DFT-r2SCAN gives TmPdIn (P-62m) an imaginary part of the interband dielectric function at 0.5 eV of 32, an imaginary part of the interband dielectric function at 0.75 eV of 27, an imaginary part of the interband dielectric function at 1 eV of 29, an imaginary part of the interband dielectric function at 1.25 eV of 31, an imaginary part of the interband dielectric function at 1.5 eV of 20 and an imaginary part of the interband dielectric function at 2 eV of 14.
DFT-r2SCAN gives Co₃FeN₄ (I4̄2m) an imaginary part of the interband dielectric function at 0.5 eV of 130, an imaginary part of the interband dielectric function at 0.75 eV of 68, an imaginary part of the interband dielectric function at 1 eV of 53, an imaginary part of the interband dielectric function at 1.25 eV of 51, an imaginary part of the interband dielectric function at 1.5 eV of 36 and an imaginary part of the interband dielectric function at 2 eV of 25.